First-principles data

formula  symmetry  case  functional  remark  result
tetragonal Sr₄AuZn₃  P4/mmm  -  r²SCAN  -  calculated energy band gap 0.00 eV
monoclinic Sc₄Te₅  C2/m  -  r²SCAN  -  ΔE_f -1.40 eV per atom
orthorhombic Dy₃Ag₄Sn₄  Immm  -  r²SCAN  -  cell volume per atom 23.0 A^3/atom
tetragonal Ni₂AuAl(111) slab  P4/mmm  spin-restricted  r²SCAN  -  work function Φ 4.73 eV
monoclinic Au₄Sn  C2/m  -  r²SCAN+rVV10  with most of the surface rearranged  elongation of the Wulff polyhedron 1.04; Wulff shape flatness 1.04; percentage area of the main crystallographic form in the equilibrium habit 22 %; average surface energy γ_avg of the Wulff particle 0.921 J m⁻²; formation energy of a 5 nm nanoparticle 0.122 eV per atom; sphericity of the Wulff shape 0.96
orthorhombic Sr₄CuGa₃  Pmm2  -  r²SCAN  -  mass per unit volume 4.24 g cm⁻³; formation energy with respect to competing phases 43 meV atom⁻¹; atomization energy per atom 2.81 eV per atom; DOS at the Fermi level 0.75 per eV per atom
tetragonal Hf₅BN₄  I4/m  -  r²SCAN  -  elongation of the Wulff polyhedron 1.03; Wulff shape flatness 1; average surface energy γ_avg of the Wulff particle 1.76 J m⁻²; formation energy of a 5 nm nanoparticle -1.525 eV per atom; sphericity of the Wulff shape 0.83
monoclinic ZnSnP₄O₁₂  C2/c  -  r²SCAN  -  cell volume per atom 13.6 A^3/atom
Nb4SiC2  Cmcm  (130) surface  r²SCAN  -  surface energy 1.94 J m⁻²
beta-Al2TiO5  Cmcm  Ru on Ti's site  r²SCAN, against HSE06's band edges  -  donor level below the CBM 2.41 eV; acceptor level position above E_v 3.40 eV; depth of the deepest CTL from the closest band edge 2.34 eV
monoclinic Mg₂Sn₂Sb₃P  C2  -  r²SCAN+rVV10  -  cell volume per atom 31.6 A^3/atom
hexagonal CsPtGe  P6₃/mmc  -  r²SCAN  -  cell volume per atom 30.6 A^3/atom
Mg3Si2  P4/mbm  interstitial B  r²SCAN  -  binding energy (BE) of one additional B atom -1.29 eV; volume occupied by a single inserted B atom 8.9 Å³; change in total magnetic moment of the cell on adding one B atom 0.00 μ_B
monoclinic Mn₃Ga₄(112̄) slab  C2/m  -  r²SCAN  on (11−2), O next to Ga and Mn, H to Mn  r2SCAN dissociative adsorption energy of H₂O (adjacent fragments) -0.91 eV
cubic GdRh₃  Pm3̄m  -  r²SCAN  -  mass per unit volume 11.79 g cm⁻³; formation energy with respect to competing phases 110 meV atom⁻¹; atomization energy per atom 5.54 eV per atom; DOS at the Fermi level 0.82 per eV per atom
Fe5Sn  C2/m  (31-1) surface  r²SCAN  -  work function Φ 3.93 eV
trigonal InSiTe₃  P3̄1m  Tl interstitial  a hydrogen-like model (on r²SCAN+rVV10's band mass)  a hydrogen-like estimate  HSE06 donor ionization energy 0.02 eV; min(E_T − E_V, E_C − E_T) for the deepest defect level in HSE06 0.02 eV
hexagonal Ni₂Ge  P6₃/mmc  -  r²SCAN  -  contribution of {0001} to the surface area of the equilibrium crystal shape (ECS) 5.6 %
monoclinic Cd₃In₂Te₆  C2  -  r²SCAN+rVV10  -  cell volume per atom 34.9 A^3/atom
CoGaGe2  Cmcm  dilute Si solute  r²SCAN  -  solution energy of Si -0.27 eV; heat of solution of silicon at its solubility limit 0.48 eV; ΔV_rel(Si) -3.5 Å³
tetragonal AgHg₂AlSe₄  I4̄2m  Ni interstitial  the study of a defect (r²SCAN+rVV10, against HSE06's band edges)  -  E_form (mid-gap Fermi level, growth conditions favoring the defect) 0.89 eV; interstitial formation energy at mid-gap (elemental reference) 0.59 eV
trigonal SrFe₂O₆  P3̄1m  -  r²SCAN+U  -  bulk modulus 109 GPa
cubic Hg₃BeTe₄  P4̄3m  -  HSE06+D3  -  calculated smallest valence-to-conduction band separation at the same k-point 1.10 eV; calculated band gap in the presence of spin-orbit coupling 0.80 eV; mass per unit volume 7.78 g cm⁻³; formation energy with respect to competing phases 28 meV atom⁻¹
orthorhombic CsMoN₂(102) slab  Pbcm  -  r²SCAN  -  surface energy 0.59 J m⁻²